First-principles data

According to r²SCAN, tetragonal ordered Pd7In0.5Ga0.5 (P4/mmm) has a formation energy of -0.24 eV/atom. According to r2SCAN+rVV10, monoclinic cesium lanthanum protactinium sulfide Cs3La2PaS6 (C2/m) has a formation energy of -2.02 eV/atom. At the r²SCAN level, hexagonal strontium palladium silicide Sr2Pd12Si7 (P-6) shows a formation energy of -0.73 eV/atom. At the r²SCAN level, monoclinic Li-Cd compound Li4Cd (C2/m) shows a formation energy of -0.14 eV/atom.